Mn2 Ni1 Pd1, (110) slab, about 8 Å thick (on the ordered crystal's own axes); PBE; magnetic moment 2.2 μB per atom
stranskiite (CuZn2As2O8); r2SCAN; magnetic moment 0.1 μB per atom
Mn1 O4 V1 in Pmn21, (1 0 0) surface plane, 7.2 Å film; WC; magnetic moment 0.7 μB per atom
B4 Fe2 Mo1 in Immm; LDA; magnetic moment 0.2 μB per atom
Fe2 Ni1 in P-3m1, (10-10) surface plane, 10.5 Å film; PBE; magnetic moment 2.0 μB per atom
L12 Ni3Pt in Pm-3m; PBE; magnetic moment 0.6 μB per atom; vs experimental value: saturation moment per atom 0.38 μB (Cu3Au type (L1_2), ordered, annealed, ordered; extrapolated to 0 K)
Co3 Ni3 Pt2 in C2/m; optB86b-vdW (remark: doubtful); magnetic moment 1.0 μB per atom
Fe4 Li1 Mg1 O8 in F-43m; PBEsol (remark: not the ground state; doubtful: the run may have ended in a false, metastable or unconverged electronic or spin state); magnetic moment 1.1 μB per atom